First-principles data

| crystal | space group | theory | result |
|---|---|---|---|
| N4 Y1 Zr4 | C2/m | r2SCAN meta-GGA | density 6.72 g/cm^3; E_hull (compound itself excluded from the hull) 38 meV per atom; cohesion energy 6.85 eV atom⁻¹; DOS(E_F) 0.44 per eV per atom |
| Th3 Y1 | Pm-3m | r2SCAN meta-GGA | density 10.08 g/cm^3; E_hull (compound itself excluded from the hull) 62 meV per atom; cohesion energy 5.42 eV atom⁻¹; DOS(E_F) 1.36 per eV per atom |
| In1 O4 W1 | C2/m | r2SCAN meta-GGA | density 8.41 g/cm^3; cohesion energy 5.68 eV atom⁻¹ |
| MgPt5Be4 | P4/mmm | r2SCAN meta-GGA | density 14.14 g/cm^3; E_hull (compound itself excluded from the hull) -5 meV per atom; cohesion energy 5.35 eV atom⁻¹; DOS(E_F) 0.13 per eV per atom |
| Sb1 Sc4 Te3 | P63/mmc | r²SCAN+rVV10 | density 5.61 g/cm^3; E_hull (compound itself excluded from the hull) -3 meV per atom; cohesion energy 4.72 eV atom⁻¹; DOS(E_F) 0.49 per eV per atom |
| La2 Ni1 Zn1 | P21/m | r2SCAN meta-GGA | density 6.57 g/cm^3; E_hull (compound itself excluded from the hull) 19 meV per atom; cohesion energy 3.78 eV atom⁻¹; DOS(E_F) 0.69 per eV per atom |
| ordered Hf0.5Zr0.5S | R-3m | r²SCAN+rVV10 | density 8.01 g/cm^3; E_hull (compound itself excluded from the hull) 365 meV per atom; cohesion energy 6.16 eV atom⁻¹; DOS(E_F) 0.59 per eV per atom |
| Cd1 Mg2 Te5 Zn2 | I-4m2 | r2SCAN meta-GGA | density 4.83 g/cm^3; E_hull (compound itself excluded from the hull) 15 meV per atom; cohesion energy 2.63 eV atom⁻¹ |
| CsCl-type CaPd | Pm-3m | r2SCAN meta-GGA | density 5.65 g/cm^3; E_hull (compound itself excluded from the hull) 11 meV per atom; cohesion energy 3.75 eV atom⁻¹; DOS(E_F) 0.325 per eV per atom |
| ordered Cd0.5Zn0.5Te | I-42d | r2SCAN meta-GGA | density 5.64 g/cm^3; E_hull (compound itself excluded from the hull) 4 meV per atom; cohesion energy 2.33 eV atom⁻¹ |
| Dy5AuTl4 | P4/mmm | r2SCAN meta-GGA | density 11.72 g/cm^3; E_hull (compound itself excluded from the hull) 17 meV per atom; DOS(E_F) 0.62 per eV per atom |
| Mg1 Ni1 P1 | Pnma | r2SCAN meta-GGA | density 4.70 g/cm^3; E_hull (compound itself excluded from the hull) 23 meV per atom; cohesion energy 3.90 eV atom⁻¹; DOS(E_F) 0.42 per eV per atom |